Computed values

Calculations on elpasolite BiNaCs$_2$Br$_6$ with r2SCAN+rVV10 yield a mass fraction released as Br in the first step of 8.2 %.